Calculated properties

Li2ZnGe [F-43m] by r2SCAN → static permittivity 31.8
orthorhombic PtSi [Pnma] by r2SCAN → mean absorption of a small sphere in water from 700 to 1350 nm 9.0 μm² per μm³, mean absorption of a small sphere in water from 400 to 700 nm 10.2 μm² per μm³